Simulation summary

HISS predicts that the (100) surface of CaAu2In2 (I4/mmm) (8.6 Å film) has a theoretical E$_{g}$ of 0.00 eV.
DFT-HSE06 predicts that the (111) surface of Ni2Si (Fm-3m) (15.2 Å film) has a theoretical E$_{g}$ of 0.00 eV. When bulk Ni2Si (Pnma) is measured, the band gap is 0 eV (metallic, no gap).